the reaction SiHOC(CH3)(CHC(CH3)(O))* → acac* + SiH* on Ir(111), acac: acetylacetonate
functional: harmonic transition-state theory on r2SCAN+rVV10//rev-vdW-DF2
remark: the same calculation in rev-vdW-DF2 missed its lab check on barriers
log10(k_1/s⁻¹), forward step, T = 200 °C: 5.7
log10(k_1/s⁻¹), forward step, T = 300 °C: 7.0
log10(k_1/s⁻¹), forward step, T = 400 °C: 7.8
log10 of the backward rate constant in site⁻¹ s⁻¹ at 300 °C and unit coverages: 8.7

dissociation of aqueous [Co(NH3)(H2O)5]²⁺ into [Co(NH3)(OH)(H2O)4]⁺ and H⁺
functional: PBE0-D3(BJ)/SMD//B3LYP-D4 with no outer waters and a literature proton hydration energy
remark: the same calculation in ωB97M-V/SMD missed its lab check; the method's mean absolute error on like measurements is 4.1 log units; a structure keeps a stray imaginary mode
acid dissociation constant (pKa) at 25 °C: 11.2

a shorted capacitor of tetragonal (P4mm) BaTiO3 (001) between Ir-ended IrAl(001) electrodes, 16 cation planes thick, ending in TiO2 below and BaO above, CsCl-type IrAl strained to fit the film, abrupt single-domain model, polarized away from the top interface
functional: TASK on r2SCAN+rVV10 geometries
remark: not checked against measurements; the electrode is strained by up to 6.2%; carriers spilled into the film in r2SCAN+rVV10, so barriers and fields reflect a pinned band edge, not the interface
out-of-plane electric field E_film (negative if opposed to the polarization P): 0.4 MV/cm

MeSH adsorbed on amorphous SiO2 with 4.1 OH per nm², undissociated, 0.69 molecules/nm²
functional: r2SCAN+rVV10
remark: one small patch, and a learned potential made the glass; the surface is metastable, as it has a lower form
net Bader charge of the adsorbate: 0.06 e
vacuum-level change caused by the adsorbate: 0.30 eV

diamond cubic elemental silicon, substitutional B impurity paired with F at an interstitial site (B_Si–F_i), charge 0, C1 but nearly Cs symmetry, local vibrational mode: the 3rd highest of 4
functional: PBEsol at r2SCAN's lattice
harmonic frequency calculated in the 64-atom host supercell with one k-point: 617 cm-1

a-InGaZnO4 cooled at a rate of 3 × 10¹² K/s, O atom (bonded to 2 In, 1 Ga and 1 Zn at 2.02 to 2.20 Å), non-defective cell, melt-quench realization 3
functional: HSE06 on r2SCAN geometries
remark: such values missed their lab check; a learned potential made the glass
¹⁷O quadrupole coupling C_Q (eQV_zz/h): 3.39 MHz

AlH(CH2CHCH2)* → AlH* + CH2CHCH2* on Al/Rh-terminated RhAl(110)
functional: harmonic transition-state theory on optB88-vdW//rev-vdW-DF2
remark: the same calculation in rev-vdW-DF2 missed its lab check on barriers
log10(k_1/s⁻¹), forward step, T = 200 °C: 1.7
log10(k_1/s⁻¹), forward step, T = 300 °C: 3.4
log10(k_1/s⁻¹), forward step, T = 400 °C: 4.6
log10 of the backward rate constant in site⁻¹ s⁻¹ at 300 °C and unit coverages: 4.3

free-standing (100) film of 3 cation layers cut from body-centred tetragonal (P42/mnm) GaN, clean slab, indexed to a 5.5 × 5.5 × 3.2 Å bulk cell
functional: r2SCAN+rVV10
remark: not checked against measurements
mean effective coordination number CN_eff for cation plane 1 from the top surface and its counterpart from the bottom surface: 3.3
mean effective coordination number CN_eff for cation plane 2 from the top surface and its counterpart from the bottom surface: 3.8

periclase (magnesium monoxide), Be substitutional on Mg (BeMg), neutral charge state, relaxed off-site Be configuration
functional: GGA-PBEsol
on-site force constant of Be along the softest direction: 6.8 eV/Å²
middle eigenvalue of the on-site force-constant matrix of Be: 10.5 eV/Å²
on-site force constant of Be along the stiffest direction: 10.5 eV/Å²

Zn-Nb co-doped wurtzite GaN with 16.7% Zn and 8.33% Nb on the cation sites, fully relaxed, one Ga36Zn8Nb4N48 SQS, uniform switching through the layered hexagonal (P6_3/mmc) structure
functional: r2SCAN+rVV10
average displacement of the anions with respect to the cations: 1.276 Å
average dynamical charge per anion along the switching path: -2.99 e

the reaction W((CH3)3CN)* → W(CH3C(CH2)(CH3)N)* + H* on W(110)
functional: harmonic transition-state theory on RPBE//rev-vdW-DF2
remark: the barrier may be far too high, as the path may not begin at the reactant's lowest pose
log10 of the backward rate constant in site⁻¹ s⁻¹ at 300 °C and unit coverages: -0.2

ordered Hf0.5Zr0.5O2 (Pc), Ga substitutional on Hf (GaHf), polar orthorhombic phase, Hf and Zr in alternate (001) planes, charge +1, spin 1, about C1 symmetry, nucleus: Ga with 5 O at 1.90 to 2.04 Å, part of the defect, 2.01 Å from the atom with the most spin
functional: PBEsol on HSE06 geometries
remark: a lower, rearranged state exists; the isotropic part lacks core polarization
Fermi contact term for ⁶⁹Ga: -44.0 MHz
dipolar hyperfine coupling T(⁶⁹Ga) (A∥ = A_iso + 2T): -0.55 MHz

interstitial H in amorphous Ga-Zn oxide (Ga:Zn = 1:5), mean over samples
functional: HSE06 (relaxed in HSE06) + transition-state theory with r2SCAN prefactors
remark: a learned potential made the glass; the activation energy is too high, to judge by measurements
log₁₀(D / cm² s⁻¹) in charge state +1 at 100 °C: -18.0
log₁₀(D / cm² s⁻¹) in charge state +1 at 200 °C: -14.4
log₁₀(D / cm² s⁻¹) in charge state +1 at 300 °C: -12.1
log₁₀(D / cm² s⁻¹) in charge state +1 at 400 °C: -10.5

(Mg, Ta) co-doped rutile TiO2 with 4 Mg and 8 Ta on Ti sites in 12 formula units, most stable configuration found, fully relaxed, P42/mnm symmetry, ideal rutile axes, a ≤ b
functional: r2SCAN+rVV10
remark: this method missed its lab check; undoped rutile TiO2 comes out much too soft
soft-mode wavenumber along a: 221 cm-1
wavenumber of the soft transverse optical phonon polarised along b: 221 cm-1
frequency of the soft mode polarized along c: 292 cm-1
relative contribution of the soft mode to the lattice dielectric constant along a: 0.74
soft-mode fraction of the ionic dielectric tensor component ε_ion,bb: 0.74
relative contribution of the soft mode to the lattice dielectric constant along c: 0.92

clean (001)-oriented C54 TiSi2 surface, C atom (bonded to O, and to 2 Si and Ti of the surface) of intact adsorbed CO, coverage 0.64 × 10¹⁴ cm⁻²
functional: r2SCAN on r2SCAN+rVV10 geometries
remark: the thin slab distorts; the surface is metastable, as it has a lower form
ground-state Bader charge of C: -0.81 e
atoms-in-molecules (AIM) charge on C with the core vacancy present and its charge counted: -1.14 e
gain in QTAIM electron population of the adsorbate due to the core hole (exaggerates the charge transfer): 0.89

reaction SiF3N(CH3)2(a) → SiF2N(CH3)2(a) + F(a) on δ-Ni2Si(100), Ni termination, b < a < c axis convention
functional: rev-vdW-DF2
remark: this method missed its lab check
forward activation barrier from the adsorbed reactant: 0.95 eV
energy of the activated complex relative to the reactant in the gas phase: -0.15 eV